{"formula": "aqueous half-reaction [Sn(H2PO4)(OH)3(H2O)2] + 2 e⁻ ⇌ [Sn(HPO4)(OH)2]²⁻ + 3 H2O", "case": "ligand, in any protonation state: phosphate", "xc": "PBE0-D3(BJ)/SMD//B3LYP-D4 with no outer waters and a literature proton hydration energy", "remark": "the same calculation in ωB97M-V/SMD missed its lab check; the method's mean absolute error on like measurements is 0.38 V", "standard reduction potential vs. SHE [V]": -0.05}
{"formula": "SiMe3Cl adsorbed on a free sheet of graphene", "case": "adsorbed without dissociation, 0.77/nm²", "xc": "RPBE-D3//r²SCAN+rVV10", "remark": "not checked against measurements", "adsorption energy (negative if bound) [eV]": -0.37}